First-principles data

[r2SCAN+U] Sr2CrUO6 (space group P21/c): density-of-states mass of conduction electrons = 7.5 m₀, effective density of states for electrons at T = 300 K = 5.2e+20 cm⁻³, CB1–CB2 separation within the CBM spin channel = 0.11 eV, density-of-states mass md* for holes = 33 m₀, effective density of states for holes at T = 300 K = 4.7e+21 cm⁻³, energy separation to the next valence band of the same spin = 0.21 eV